| compound | symmetry | system | theory | remark | result |
|---|---|---|---|---|---|
| NMe3 adsorbed on hydroxylated α-Al2O3(0001), with 15.3 bridging OH per nm² | - | coverage 0.73 per nm², intact | HSE06-D3//r2SCAN+rVV10 | not checked against measurements | E_ads (negative for stable adsorption) -0.67 eV |
| Ru(0001) with O adatoms occupying 25% of the hcp hollow sites in a (2×2) array | - | reaction MoO2Cl2 → MoOCl2* + O*, 1.01 nm² cell | optB88-vdW//r2SCAN+rVV10 | r2SCAN+rVV10 missed its lab check on barriers; a higher saddle may lie on the way | activation barrier from the adsorbed state 0.62 eV; saddle-point energy relative to the isolated reactants -1.39 eV |
| HF attack on a Ge(OH)3-OSiH3 cluster representing oxidized SiGe with Ge–O bond rupture in aqueous medium | - | 3 further explicit waters, etchant at 1 mol/L, associative path | DLPNO-CCSD(T)/CBS//B3LYP-D4 plus ωB97M-V/SMD solvation | this method missed its lab check; the change with temperature is unreliable | log10(k_Eyring/s⁻¹) per bond at 80 °C with 1 mol/L etchant 4.1 |
| hydroxylated cubic bixbyite Y2O3(111) (3.1 bridging OH/nm²) | - | C atom (in C6H6N; bonded to N and 2 C, and to Y of the surface) of the adsorbed product of the step OH* + aniline → NHPh* + H2O, coverage 0.52 per nm² | PBEsol ΔSCF on r2SCAN+rVV10 geometries | not checked against measurements; the product may have lower forms | ΔEB(C 1s) relative to C bound to N and 2 C in aniline(g) -1.50 eV |
| InGaZnO4 glass | - | reaction Ga-O + H2 → Ga-H + H-O of one molecule with one Ga-O bond, at one 2.01 Å bond picked as typical, with the attacked Ga bonded to 5 O, and the leaving O to 2 Ga and 2 Zn at angles of 89°, 106° and 126° to the bond | r2SCAN+rVV10 | barely checked against measurements; a learned potential made the glass; other bonds change too; probably about 0.2 eV too low, to judge by coupled cluster on molecules; the search is unsure in glasses with a metal; reducing the cations instead may be far more favourable | reaction barrier measured from the free molecule and the empty glass 2.03 eV; reaction barrier measured from the molecule's most stable state beside the bond 0.23 eV |
| O-deficient, Ba-doped monoclinic HfO2 (P21/c), 3.12% of cation sites holding Ba and 1.56% of O sites empty for charge neutrality | - | clamped to the polar phase's (111) plane at 0% biaxial strain, in its own lowest orientation, one quasi-random Hf31BaO63 cell | r2SCAN+rVV10 | the monoclinic phase is strongly distorted | Bader charge of Ba (average) 1.54 e; Bader charge of Hf (average) 2.72 e; Bader charge of O (average) -1.37 e |
| gas-phase reaction SiBr2I2 → SiBrI2 + Br | - | - | PBE0-D3(BJ) | not checked against measurements | ΔrH(298 K) 342.5 kJ/mol; reaction entropy at 298 K and 1 bar 148 J/(mol K) |
| dissociative electron capture by gaseous WF5(NCO) to give WF4(NCO) + F⁻ | - | - | r2SCAN-D4//ωB97X-D3(BJ) | not checked against measurements | thermochemical onset at 0 K 1.93 eV |
| gas-phase dissociation PhNO2 → C6H4NO2 (SMILES O=[N+]([O-])c1[c]cccc1) + H | - | parent molecule: nitrobenzene | PBE0-D3(BJ)//ωB97X-D3(BJ) | not checked against measurements | energy required to break the bond at T = 0 K 4.78 eV |
| otherwise H-covered GaN(0001) | - | reaction H2(g) + CH3* → H* + CH4(g) (exchange with a surface group; the molecule's H atom bonds to the surface group's C atom, and the rest of the molecule stays on the surface) at a surface Ga atom, H on three top atoms in four, a neighbouring Ga bears H, 1.05 nm² cell | transition-state theory on rev-vdW-DF2//r2SCAN+rVV10 | not checked against measurements | log10 r (r in s⁻¹ per free site), from the gas phase at 1 Torr and 700 °C -1.0; log10 r (r in s⁻¹ per free site), from the gas phase at 1 Torr and 900 °C -0.3; log10 r (r in s⁻¹ per free site), from the gas phase at 1 Torr and 1100 °C 0.2 |
| Ti2Ni-type Hf2Rh | - | r2SCAN structure | HSE06 + Boltzmann transport with a constant mean free path | not checked against measurements | Δρ⊥/ρ0 (orbital, averaged over three axes, Bλ = 100 T·nm) 2.4 %; Δρ⊥/ρ0 (orbital, averaged over three axes, Bλ = 1000 T·nm) 45 %; ordinary (orbital) longitudinal magnetoresistance averaged over three axes at a field–mean-free-path product of 100 T nm 0.46 %; ordinary (orbital) longitudinal magnetoresistance averaged over three axes at a field–mean-free-path product of 1000 T nm 5.2 % |
| alpha-quartz SiO2 | - | complex of a fluorine-for-oxygen substitution and a carbon-for-silicon substitution, charge 0, spin 1/2, about C1 symmetry | DD-PBE0 on HSE06 geometries | - | sum of C atomic spin populations 0.69 electrons; sum of F atomic spin populations 0.00 electrons; sum of O atomic spin populations 0.29 electrons; sum of Si atomic spin populations 0.02 electrons |
| interstitial O in amorphous In-Ga oxide (In:Ga = 1:5) | - | at a site where it rests at charge 0 as a peroxide ion, with O bonded to Ga at 1.97 Å, Ga at 2.01 Å, and O bonded to Ga at 1.95 Å, In at 2.23 Å | hybrid DFT (HSE06) | a learned potential made the glass; not checked against measurements, and a related check on crystals missed; one site in one model | (0/-2) level relative to the valence band maximum 2.13 eV |
| gaseous Mo(C6H6)(CO)2⁺ | - | doublet, cation of: (benzene)dicarbonylmolybdenum | ωB97M-V//ωB97X-D3(BJ) | - | electronic energy of the quartet relative to the doublet 0.30 eV |
| amorphous In-Ga-Zn oxide (In:Ga:Zn = 2:2:1) | - | Ga atom (neighbours O at 1.86, 1.88 and 1.90 Å; H at 1.58 Å; nearest metal Zn at 3.08 Å; 1.58 Å from the defect) at interstitial H (charge -1; as H on metal; nearest metals Ga at 1.6 Å, In at 2.5 Å, Zn at 3.3 Å, Zn at 3.3 Å and In at 3.3 Å) | r2SCAN ΔSCF | not checked against measurements; a learned potential made the glass; usually not the lowest form at this charge; without the cell's charged background, about 0.2 eV higher per unit of positive charge | gallium 2p core-level binding energy minus its mean value in the film without defects -0.37 eV |
| Al(C2H5)Cl2 adsorbed on the Al-terminated Al3Ti(110) surface | - | - | detailed balance with unit sticking on rev-vdW-DF2 | this method missed its lab check on binding energies | common logarithm of the desorption rate coefficient k_des in s⁻¹ at 200 °C -1.3; common logarithm of the desorption rate coefficient k_des in s⁻¹ at 300 °C 2.0; common logarithm of the desorption rate coefficient k_des in s⁻¹ at 400 °C 4.2 |
| elementary step cyclo[C(CH2CH3)(SiH)CHCHCHCH]* → C5H4Et* + SiH* on the silicon-terminated CoSi2(111) surface | - | - | rev-vdW-DF2 | this method missed its lab check; the barrier may be too low, as DFT didn't follow the whole path | Ea from the adsorbed reactant 0.66 eV |
| elementary step BH2OC(CF3)(CHC(CF3)(O))* → BHOC(CF3)(CHC(CF3)(O))* + H* over the Ir(111) slab | - | - | optB88-vdW//rev-vdW-DF2 | not checked against measurements; a bond is so stretched that an adsorbate may be little more than its pieces | surface reaction energy ΔE, each adsorbate in its own cell -0.56 eV |
| ordered Hf0.5Zr0.5O2 | Pc | complex of a hydrogen interstitial defect and a gallium-for-hafnium substitution, polar orthorhombic phase, Hf and Zr in alternate (001) planes, charge -2, C1 symmetry, local vibrational mode: the 3rd highest of 3 | DFT (r2SCAN) | the structure may be metastable in r2SCAN | harmonic vibrational frequency 1118 1/cm; harmonic frequency with the defect's H replaced by D 841 1/cm |
| fcc Cu(100) roughened by a two-layer-high mound of about one monolayer of its own atoms | - | 102 Å² surface cell | DFT (r2SCAN) | not checked against measurements | share of surface-reflected electrons that conserve k∥ 0.26; proportion of electrons scattered into another band on reflection 0.00 |
| (100) AgCl surface | - | reaction Ag(CH3)* → Ag vacancy + Ag(CH3)(g) at a top Ag atom (originally bonded to 4 Cl), 1.81 nm² cell | RPBE//r2SCAN+rVV10 | not checked against measurements; includes a rearrangement of the surface; the whole slab distorted, so it may not be the real surface | etch product desorption energy 0.76 eV |
| Ni3Al | Pm-3m | H bound to the Al vacancy | r2SCAN+rVV10 on rescaled r2SCAN geometries | not checked against measurements; run without spin, though r2SCAN would give the crystal moments; run without spin, though it lies lower with spin | log10 of the vacancy-to-host-atom ratio at which half of the hydrogen is trapped at 100 °C -4.4; log10 of the vacancy-to-host-atom ratio at which half of the hydrogen is trapped at 400 °C -3.3; log10 of the vacancy-to-host-atom ratio at which half of the hydrogen is trapped at 800 °C -2.9 |
| aqueous cleavage of the In-O bond of In(OH)2(H2O)-OZn(OH)(H2O)2 (a cluster model of an oxide of In, Ga, Zn or Sn, such as IGZO or ITO) by acid hydrolysis with H3O⁺ | - | 3 further explicit waters, etchant at 1 mol/L, hydrolysis | ωB97M-V/C-PCM//B3LYP-D4 | this method missed its lab check; the metal has fewer neighbors than in many solids, so may react far more easily than its film; the metal may hold too few waters; ωB97M-V's barriers on metals are below measured ones; forms with a further bridge, which can be much lower, were left out | Δ‡G at 25 °C (greatest increase from the reactants or any preceding local minimum) 54.7 kJ/mol; log10(k_Eyring/s⁻¹) per bond at 25 °C with 1 mol/L etchant 3.2 |
| wet-etch step in which aqueous H2O2 breaks the Ge-O bond of the GeO2 cluster model GeCl(OH)2-OGeH3 while keeping its own O-O bond | - | 3 further explicit waters, etchant at 1 mol/L, associative path | ωB97M-V/C-PCM//B3LYP-D4 | this method missed its lab check; the change with temperature is unreliable | log10(k_Eyring/s⁻¹) per bond at 80 °C with 1 mol/L etchant 4.4 |
| an O vacancy in amorphous Ga-Zn oxide (Ga:Zn = 1:1) | - | 162-atom sample no. 8, Fermi level at the conduction band minimum, against ½O2 | DFT (r2SCAN) | a learned potential made the glass; not checked against measurements | E_f at the most stable site (q = +2) 2.35 eV; E_f at the most stable site (q = 0) 3.15 eV |
| monolayer MoSe2 with an adsorbed Cu_3 cluster | - | lowest flat-lying form | r2SCAN+rVV10 | - | shortest Cu-Cu bond length in the cluster 2.29 Å; shortest distance to a surface Se atom 2.31 Å; Bader net charge on the supported cluster (positive = electron-deficient) 0.42 e; ms of the cluster (Hirshfeld, net) 0.3 Bohr magnetons; cluster–support adhesion energy, E_adh (gas-phase cluster fixed in the adsorbed geometry as reference, positive for binding) 2.27 eV |
| bare silicon (001) wafer surface, 2×1 reconstructed | - | reaction BH3(g) → BH2* + H* (dissociative adsorption; BH2 goes to the Sb atom and H to the Si atom) at the two atoms of one dimer (bare Si and bare Sb), 2.36 nm² cell | r2SCAN+rVV10 | - | zero-point energy correction to the transition-state energy relative to the separated reactants 0.02 eV |
| unimolecular decomposition of TaF2Cl2(g) to TaFCl2(g) and F(g) | - | - | PBE0-D3(BJ)//ωB97X-D3(BJ) | not checked against measurements; a ground state's spin is unsure | energy required to break the bond at T = 0 K 5.80 eV |
| oxygen vacancy near the SiO2/Si(001) interface | - | 5.9 Å into the amorphous SiO2 from interface 1, total charge 0, reaction: Si-Si + HF → Si-F + H-Si | RPBE | one path at one site in one model; not checked against measurements | energy of the initial state with respect to the neutral site plus free HF 1.41 eV; saddle-point energy relative to the neutral site and HF at infinite separation 2.01 eV; final-state energy relative to the isolated neutral site and gas-phase HF -0.32 eV |
| aqueous equilibrium [VO3(OH)]²⁻ ⇌ [VO4]³⁻ + H⁺ | - | - | PBE0-D3(BJ)/SMD//B3LYP-D4 with no outer waters and a literature proton hydration energy | the same calculation in ωB97M-V/SMD missed its lab check; the method's mean absolute error on like measurements is 4.1 log units | −log Ka at 25 °C 26.4 |
| C_S in free-standing monolayer 2H-WS2 under 4% biaxial tensile strain | - | - | r2SCAN+rVV10 | - | q at EF = E_VBM + Eg/2 0.00 e |
| cyclo[CCCHCHCCCHCH]* on Al/Ir-terminated IrAl(110) | - | - | rev-vdW-DF2 | - | shortest adsorbate-to-substrate C–Ir bond distance 2.08 Å; shortest adsorbate-to-substrate C–Al bond distance 2.26 Å; longest carbon-carbon bond length in the adsorbate 1.50 Å |